HSE06 gives Ag3 Cu1 S8 Sb4 (space group Pm) a conduction-band effective mass of 0.38 m₀.
PBEsol+D3(BJ) predicts that Mg2Zn3S4Se (space group I-4m2) has a conduction-band effective mass of 0.19 m₀.
rVV10 gives an atomically thin sheet of Br2 C1 Y2 (space group R-3m) (2L) a conduction-band effective mass of 0.35 m₀.
r2SCAN gives monoclinic yttrium(III) oxide a conduction-band effective mass of 1.13 m₀.
mBEEF predicts that Mg1 Se4 Te1 Zn4 (space group Cm) has a conduction-band effective mass of 0.15 m₀.
r2SCAN predicts that Cd1 Pb3 S4 (space group Imm2) (remark: doubtful) has a conduction-band effective mass of 0.49 m₀.
TASK predicts that I2 O1 Th1 (space group R3m) has a conduction-band effective mass of 0.85 m₀.
PBEsol predicts that C6 Ir1 N2 P4 Rh1 Sr6 (space group Pm) (remark: doubtful: the gap is so narrow that the bands may be inverted) has a conduction-band effective mass of 2.00 m₀.
PBEsol+U predicts that Fe2 Hf4 Pd1 Pt1 Sb4 (space group I-4) has a conduction-band effective mass of 1.12 m₀.
PBEsol gives Os1 Ru1 Te4 (space group P2/m) a conduction-band effective mass of 0.67 m₀.
r2SCAN gives Ga3 In1 K4 S8 (space group P1) a conduction-band effective mass of 0.40 m₀.
r2SCAN predicts that Be2 Hg1 Te4 Zn1 (space group P3m1) has a conduction-band effective mass of 0.15 m₀.